DFT results

We ran DFT-r2SCAN on ZnCuPt3 (space group C2/c) and found that its orbital-resolved DOS at EF for Pt 5d (eV⁻¹ per Pt atom) is 0.45, its orbital-resolved DOS at EF for Cu 3d (eV⁻¹ per Cu atom) is 0.21 and its orbital-resolved DOS at EF for Zn 3d (eV⁻¹ per Zn atom) is 0.009.